Computed values

According to r2SCAN+rVV10, MgScAgNi [No. 216] (same cell size and shape as MgScPdNi) has an average DOS within approximately ±0.2 eV of the Fermi level of 0.592 states/eV per atom, an average vF of 5.800 10⁵ m/s and a maximum spin magnetic moment on a single atom of 0.000 μB. At the r2SCAN+SOC level, Ta2HfAsP2 [No. 38] (same cell size and shape as Ta2NbAsP2) shows an average DOS within approximately ±0.2 eV of the Fermi level of 0.571 states/eV per atom. At the r2SCAN+rVV10 level, CoCu2In2 [No. 156] (at a pressure of 16 GPa) shows an average DOS within approximately ±0.2 eV of the Fermi level of 0.489 states/eV per atom, a spin polarization near the Fermi level of -45.07 % and a maximum spin magnetic moment on a single atom of 1.333 μB. At the rev-vdW-DF2 level, Ge3S3SeTe2 [No. 157] shows an average DOS within approximately ±0.2 eV of the Fermi level of 0.743 states/eV per atom. At the PBEsol level, VPt5 [No. 123] shows an average DOS within approximately ±0.2 eV of the Fermi level of 1.166 states/eV per atom. According to r2SCAN+rVV10, L12 TaRh3 [No. 221] (ε_[001] = +1.2%, uniaxial) has an average DOS within approximately ±0.2 eV of the Fermi level of 0.486 states/eV per atom, an average vF of 5.563 10⁵ m/s, an energy relative to the unstrained structure of 2.126 meV/atom and a σ (uniaxial, tension positive) of 4.000 GPa. According to revTPSS, PtCu3 [No. 139] has an average DOS within approximately ±0.2 eV of the Fermi level of 0.278 states/eV per atom. According to rev-vdW-DF2, Ta3ZrW2 [No. 123] has an average DOS within approximately ±0.2 eV of the Fermi level of 0.967 states/eV per atom. At the r2SCAN level, HfMo2Si2C5 [P3m1] (on the lattice of TiMo2Si2C5) shows an average DOS within approximately ±0.2 eV of the Fermi level of 0.336 states/eV per atom. According to optB88-vdW, W2B [I4/mcm] (-1.5% biaxial strain in the (110) plane) has an average DOS within approximately ±0.2 eV of the Fermi level of 0.571 states/eV per atom. According to HSE12, Sn2Cu [C2/c] has an average DOS within approximately ±0.2 eV of the Fermi level of 0.331 states/eV per atom. According to rVV10, TiSn2Se6 [No. 12] (same cell size and shape as HfSn2Se6) has an average DOS within approximately ±0.2 eV of the Fermi level of 0.357 states/eV per atom. At the MS2 level, Sc2SiGe [Amm2] (+1.12% shear strain between [010] and [001]) shows an average DOS within approximately ±0.2 eV of the Fermi level of 0.476 states/eV per atom and an average vF of 4.717 10⁵ m/s. At the LDA level, Cr3Ge [No. 223] (-1% (001) biaxial strain) shows an average DOS within approximately ±0.2 eV of the Fermi level of 0.751 states/eV per atom. At the PBEsol+SOC level, Hf2PdAl3 [No. 166] shows an average DOS within approximately ±0.2 eV of the Fermi level of 0.868 states/eV per atom. According to LDA, Sr4ZnIn [No. 123] has an average DOS within approximately ±0.2 eV of the Fermi level of 0.573 states/eV per atom. According to r2SCAN, Ta2WVC4 [No. 38] has an average DOS within approximately ±0.2 eV of the Fermi level of 0.653 states/eV per atom. At the HISS level, CaAg3Ga2 [Cmmm] (+1% biaxial strain in the (001) plane) shows an average DOS within approximately ±0.2 eV of the Fermi level of 0.260 states/eV per atom, an energy relative to the unstrained structure of 1.679 meV/atom and an average in-plane stress (tensile positive) of 1.301 GPa. At the HSE12s level, FeCo4Al3 [No. 123] (same cell size and shape as FeCo4Ga3) shows an average DOS within approximately ±0.2 eV of the Fermi level of 0.279 states/eV per atom, a spin polarization near the Fermi level of -35.84 % and a maximum spin magnetic moment on a single atom of 3.576 μB. According to PBEsol, MgRhCu2 [No. 119] has an average DOS within approximately ±0.2 eV of the Fermi level of 0.492 states/eV per atom, an average vF of 4.871 10⁵ m/s, a modulus of rigidity (Hill average) of 49.89 GPa, a polycrystalline Young's modulus (Hill) of 134.0 GPa, a stiffness matrix element C11 of 178.6 GPa and a stiffness matrix element C12 of 122.0 GPa. According to r2SCAN+rVV10+SOC, Ti2SSe2Te [P3m1] has an average DOS within approximately ±0.2 eV of the Fermi level of 0.322 states/eV per atom. According to r2SCAN, CaLaMg4 [No. 71] has an average DOS within approximately ±0.2 eV of the Fermi level of 0.909 states/eV per atom. At the r2SCAN level, EuPtSn2Si [I4mm] shows an average DOS within approximately ±0.2 eV of the Fermi level of 0.423 states/eV per atom, a spin polarization near the Fermi level of 38.73 %, a modulus of rigidity (Hill average) of 34.35 GPa, a polycrystalline Young's modulus (Hill) of 90.51 GPa, a stiffness matrix element C11 of 124.1 GPa and a stiffness matrix element C12 of 52.25 GPa. At the LDA level, B19 TiPd (-1.2% (100) biaxial strain) shows an average DOS within approximately ±0.2 eV of the Fermi level of 1.133 states/eV per atom, an average vF of 3.178 10⁵ m/s, an energy relative to the unstrained structure of 3.605 meV/atom and an average in-plane stress (tensile positive) of -3.296 GPa.